| Crystal | Space group | Case | Method | Remark | Result |
|---|---|---|---|---|---|
| T2-Al2MgC2 | - | (11-20)-plane biaxial strain: -0.8% | SCAN | - | direction-averaged hole mass mh (harmonic mean) 0.601 m₀ |
| AlAs | - | uniaxial [111] strain of -3% | GGA-PBEsol | - | direction-averaged hole mass mh (harmonic mean) 0.238 m₀; strain energy per atom 8.179 meV atom⁻¹; uniaxial stress (+ tensile, − compressive) -3.739 GPa |
| MgS2 | Pa-3 | - | GGA-PBEsol | doubtful | direction-averaged hole mass mh (harmonic mean) 0.946 m₀ |
| GaAlN2 | R-3m | constrained to the ScGaN2 lattice | WC | - | direction-averaged hole mass mh (harmonic mean) 0.755 m₀ |